1. Y₄Mo₂Ga₃C₃ in C2/c: r2SCAN product of resistivity and electron mean free path along the least favourable axis 58.1 ×10⁻¹⁶ Ω m²
2. Mg₆PdZn₅ in P2/m: r2SCAN product of resistivity and electron mean free path along the least favourable axis 14.4 ×10⁻¹⁶ Ω m²
3. Ba₄GaBr₃ in P2/c: r2SCAN+rVV10 product of resistivity and electron mean free path along the least favourable axis 76.0 ×10⁻¹⁶ Ω m², current spin polarization 16 %
4. MgNi₂P₂ in I4/mmm: r2SCAN product of resistivity and electron mean free path along the least favourable axis 12.9 ×10⁻¹⁶ Ω m²
5. Nb₁₂IrIn₃ in Pmmm: r2SCAN product of resistivity and electron mean free path along the least favourable axis 21.7 ×10⁻¹⁶ Ω m²
6. ZrRhPtZn in I-4m2: r2SCAN product of resistivity and electron mean free path along the least favourable axis 44.9 ×10⁻¹⁶ Ω m²
7. ZrNi₄Ga₂Al in R-3m: r2SCAN product of resistivity and electron mean free path along the least favourable axis 11.4 ×10⁻¹⁶ Ω m²
8. CaCu₄As₂ in P4₂/mnm: r2SCAN product of resistivity and electron mean free path along the least favourable axis 44.9 ×10⁻¹⁶ Ω m²